{"compound": "amorphous gallium zinc oxide with an atomic Ga:Zn ratio of 1:2", "system": "Zn atom (bonded to 4 O at 1.96 to 2.04 Å), undefected host, quenched structure no. 5", "method": "r2SCAN with semicore states", "remark": "such values missed their lab check; a learned potential made the glass", "QCC C_Q for Zn-67 [MHz]": 23.8}
{"compound": "amorphous indium zinc oxide with an atomic In:Zn ratio of 2:1", "system": "Zn atom (bonded to 4 O; 3.73 Å from the defect) at an O vacancy holding one H (charge -1; as H on metal; the missing O was bonded to 3 In; nearest metals In at 1.8 Å, In at 2.0 Å, In at 3.0 Å, In at 3.5 Å and Zn at 3.5 Å)", "method": "r2SCAN meta-GGA", "remark": "such values missed their lab check; a learned potential made the glass; it may ionize in a larger cell; metals trap two of the electrons, and in HSE06 such forms are almost never as stable as charge +1; includes a lasting rearrangement of the glass; the sign means little, as η is near 1", "QCC C_Q for Zn-67 [MHz]": -15.3, "quadrupolar asymmetry parameter η_Q": 0.92}